First-principles data

Pb2VOF6 (C2/c) was studied in r²SCAN+U, where its rate of change of the band gap with pressure equals -2.5 meV/GPa, its calculated band-gap deformation potential dE_g/d ln V equals 0.13 eV, its calculated direct band gap deformation potential ∂E_g,dir/∂ln V equals 0.22 eV, its relative change in magnetic moment per unit volumetric strain, (dM/M)/(dV/V) equals 0.04 and its bulk modulus (K) equals 50.7 GPa.
Co2AgF12 (P-1) was studied in r²SCAN+U+rVV10, where its rate of change of the band gap with pressure equals 6.1 meV/GPa, its calculated band-gap deformation potential dE_g/d ln V equals -0.17 eV, its calculated direct band gap deformation potential ∂E_g,dir/∂ln V equals -0.68 eV, its relative change in magnetic moment per unit volumetric strain, (dM/M)/(dV/V) equals -0.04 and its bulk modulus (K) equals 28.5 GPa.
Within r²SCAN+rVV10, C13H14AgClN2O4S2 (P-1) is found to have a rate of change of the band gap with pressure of -106 meV/GPa, a calculated band-gap deformation potential dE_g/d ln V of 1.18 eV, a calculated direct band gap deformation potential ∂E_g,dir/∂ln V of 1.14 eV and a bulk modulus (K) of 11.1 GPa.
In3SiF7 (Cm) was studied in r²SCAN+rVV10, where its rate of change of the band gap with pressure equals -203 meV/GPa, its calculated band-gap deformation potential dE_g/d ln V equals 4.81 eV, its calculated direct band gap deformation potential ∂E_g,dir/∂ln V equals 4.61 eV and its bulk modulus (K) equals 23.7 GPa.
Within r²SCAN+U, V2O3F3 (P1) is found to have a rate of change of the band gap with pressure of -51.0 meV/GPa, a calculated band-gap deformation potential dE_g/d ln V of 1.17 eV, a calculated direct band gap deformation potential ∂E_g,dir/∂ln V of 1.20 eV, a relative change in magnetic moment per unit volumetric strain, (dM/M)/(dV/V) of 0.22 and a bulk modulus (K) of 23.0 GPa.
C16H4N2S2F6 (P-1) was studied in r²SCAN+rVV10, where its rate of change of the band gap with pressure equals -40.8 meV/GPa, its calculated band-gap deformation potential dE_g/d ln V equals 0.56 eV, its calculated direct band gap deformation potential ∂E_g,dir/∂ln V equals 0.27 eV and its bulk modulus (K) equals 13.7 GPa.
Within r2SCAN meta-GGA, CaF2 (calcium fluoride) (P-62m) is found to have a rate of change of the band gap with pressure of 31.9 meV/GPa, a calculated band-gap deformation potential dE_g/d ln V of -3.13 eV, a calculated direct band gap deformation potential ∂E_g,dir/∂ln V of -2.90 eV and a bulk modulus (K) of 98.1 GPa. Experiment gives CaF2 (Fm-3m) a bulk modulus of 84.5 GPa (adiabatic).
Within r²SCAN+rVV10, Cd(CH4N2S)2(SCN)2·2H2O (P-1) is found to have a rate of change of the band gap with pressure of -76.8 meV/GPa, a calculated band-gap deformation potential dE_g/d ln V of 1.30 eV, a calculated direct band gap deformation potential ∂E_g,dir/∂ln V of 0.40 eV and a bulk modulus (K) of 17.0 GPa.
Na4OBr2 (I4/mmm) was studied in r2SCAN meta-GGA, where its rate of change of the band gap with pressure equals 88.8 meV/GPa, its calculated band-gap deformation potential dE_g/d ln V equals -2.52 eV, its calculated direct band gap deformation potential ∂E_g,dir/∂ln V equals -2.52 eV and its bulk modulus (K) equals 28.4 GPa.
PdCa2O4 (Pbam) was studied in r2SCAN meta-GGA, where its rate of change of the band gap with pressure equals 0.3 meV/GPa, its calculated band-gap deformation potential dE_g/d ln V equals -0.04 eV, its calculated direct band gap deformation potential ∂E_g,dir/∂ln V equals -0.54 eV and its bulk modulus (K) equals 125 GPa.
Ag3(NO3)2(SCN) (P-1) was studied in r2SCAN meta-GGA, where its rate of change of the band gap with pressure equals -55.2 meV/GPa, its calculated band-gap deformation potential dE_g/d ln V equals 1.63 eV, its calculated direct band gap deformation potential ∂E_g,dir/∂ln V equals 0.36 eV and its bulk modulus (K) equals 29.5 GPa.
MnMg3O4 (Cmmm) was studied in r²SCAN+U, where its rate of change of the band gap with pressure equals 28.8 meV/GPa, its calculated band-gap deformation potential dE_g/d ln V equals -4.74 eV, its calculated direct band gap deformation potential ∂E_g,dir/∂ln V equals -4.74 eV, its relative change in magnetic moment per unit volumetric strain, (dM/M)/(dV/V) equals 0.08 and its bulk modulus (K) equals 164 GPa.
C11H12N4 (P-1) was studied in r²SCAN+rVV10, where its rate of change of the band gap with pressure equals -128 meV/GPa, its calculated band-gap deformation potential dE_g/d ln V equals 1.43 eV, its calculated direct band gap deformation potential ∂E_g,dir/∂ln V equals 1.31 eV and its bulk modulus (K) equals 11.2 GPa.
Within r²SCAN+U, VCoMg14O16 (Pmmm) is found to have a rate of change of the band gap with pressure of -8.0 meV/GPa, a calculated band-gap deformation potential dE_g/d ln V of 1.35 eV, a relative change in magnetic moment per unit volumetric strain, (dM/M)/(dV/V) of 0.12 and a bulk modulus (K) of 170 GPa.
CuBr2·4H2O (P21/c) was studied in r²SCAN+rVV10, where its rate of change of the band gap with pressure equals -68.7 meV/GPa, its calculated band-gap deformation potential dE_g/d ln V equals 1.52 eV, its calculated direct band gap deformation potential ∂E_g,dir/∂ln V equals 1.37 eV, its relative change in magnetic moment per unit volumetric strain, (dM/M)/(dV/V) equals 0.10 and its bulk modulus (K) equals 22.1 GPa.
Within r²SCAN+rVV10, Cs2PdI2Cl4 (I4/mmm) is found to have a rate of change of the band gap with pressure of -129 meV/GPa, a calculated band-gap deformation potential dE_g/d ln V of 2.57 eV, a calculated direct band gap deformation potential ∂E_g,dir/∂ln V of 1.74 eV and a bulk modulus (K) of 19.9 GPa.